Computed values

iron zinc germanide (Fe6ZnGe) (P4/mmm, no. 123) was studied in r2SCAN+rVV10, where its formation enthalpy equals -0.1 eV/atom.
Within PET-OMat-S (machine-learned potential), strontium gold indium germanide (SrAuIn2Ge) (I4mm, no. 107) is found to have a formation enthalpy of -0.5 eV/atom.
Within MS0, SrH4O2Cl2 (C2/m, no. 12) is found to have a formation enthalpy of -1.6 eV/atom. In the lab, SrH4O2Cl2 (C2/c) shows a formation enthalpy of -1438 kJ/mol (298 K).
Within WC, rubidium potassium lanthanum iodide (RbK2LaI6) (R3, no. 146) (remark: doubtful: it includes the strain energy of another functional's geometry) is found to have a formation enthalpy of -1.6 eV/atom.
Within LAK, Y2SiS (I4_1/amd, no. 141) (remark: doubtful: it includes the strain energy of another functional's geometry) is found to have a formation enthalpy of -1.6 eV/atom.
Al6NP5 (P3m1, no. 156) was studied in rev-vdW-DF2 (remark: doubtful: it includes the strain energy of another functional's geometry), where its formation enthalpy equals -0.6 eV/atom.
Within PBEsol, strontium tantalum oxide (SrTa2O6) (P4/mmm, no. 123) is found to have a formation enthalpy of -3.1 eV/atom.
Within r2SCAN+SOC, strontium bismuth arsenide (Sr4BiAs) (Cmcm, no. 63) is found to have a formation enthalpy of -1.0 eV/atom.